DFT results

[r2SCAN+rVV10] amorphous HfO₂ with 6.7 OH/nm² after adsorption of 5.0 HF/nm², periodic surface cell, 1.20 nm² in area (remark: a rebuilt layer, which a real surface needn't reach; from a provisional projection; one patch of a glass that a learned potential made): avg. ICOHP (O–Hf back bonds, intact), before modification, surface O binding 1 added H = -4.75 eV, mean ICOHP of remaining oxygen–hafnium back bonds after the modification at surface O attached to 1 added H = -3.65 eV